First-principles data

formula & space group & system & theory & remark & result \\
\hline
orthorhombic GaC$_{2}$N & P222$_{1}$ & - & SevenNet-0 (machine-learned potential) & doubtful: it relaxed to a cell whose proportions differ from the given one's by over 8% & bulk modulus 266 GPa \\
rhombohedral BiSbSe$_{2}$Te & R3m & - & DFT (LDA) & - & formation energy -0.20 eV per atom \\
TiNbSi4 & F222 & +1.5% uniaxial strain along [001], other dimensions held & DFT-PBEsol & doubtful & energy relative to the unstrained cell 4.230 meV/atom \\
NiCuIn & P3m1 & at 15 GPa & revPBE & - & density of states within about 0.4 eV of the Fermi level 0.461 states/eV per atom \\
Eu3GaO & Pm-3m & - & DFT-PBE & - & Poisson's ratio (Hill average) 0.273; longitudinal speed of sound in a polycrystal 3.405 km/s; transverse speed of sound in a polycrystal 1.903 km/s; elastic Debye temperature 217.8 K \\
spinel CdIn$_{2}$Se$_{4}$ & - & - & DFT (LDA) & - & volume 25.9 Å³ per atom \\
WS$_{2}$ & - & freestanding sheet & revPBE & - & calculated band gap 1.76 eV \\
monoclinic CuGa$_{2}$Al$_{3}$O$_{8}$ & Cm & shear strain of +2.25% between the [001] and [010] directions & DFT-PBE & - & energy relative to the unstrained cell 1.128 meV/atom; shear stress 1.441 GPa \\
rhombohedral PbAs$_{2}$S$_{2}$Te$_{2}$ & R-3m & - & DFT-HSE06 & - & calculated band gap 0.77 eV \\
monoclinic Hf$_{2}$CrN$_{3}$ & C2/m & ordered C2/m structure & DFT (LDA) & doubtful: it includes the strain energy of another functional's geometry & energy relative to the C2/c order -2.192 meV/atom \\
cubic perovskite CsMgF$_{3}$ & - & +1.6% biaxial strain parallel to (001) & DFT-PBEsol & - & calculated smallest direct gap 6.723 eV \\
HfTiN2 & P-6m2 & -3% biaxial strain in the (10-10) plane & DFT-PBEsol & - & lattice constant c 5.381 Å; density 10.36 g/cm³; mean distance to the nearest neighbour 2.145 Å; shortest distance from N to its first shell of neighbours 2.123 Å; longest distance from N to its first shell of neighbours 2.213 Å; strain normal to the (10-10) plane 1.646 % \\
WMoO4 & P-6m2 & - & PBE+U+D3(BJ) & doubtful & elastic constant C44 9.79 GPa; Poisson's ratio (Hill average) 0.270 \\
ZnTa2O6 & P42/mnm & - & PET-OMat-S (machine-learned potential) & without LO-TO splitting & highest zone-center phonon 853 cm⁻¹ \\
tetragonal Ag$_{2}$NiGeTe$_{4}$ & I-42m & - & DFT-PBEsol & - & density of states within about 0.2 eV of the Fermi level 0.780 states/eV per atom \\
monoclinic TaZrTe$_{4}$ & P2/m & - & PET-OMAD-S (machine-learned potential) & doubtful: it includes the strain energy of another functional's geometry & formation energy -0.60 eV per atom \\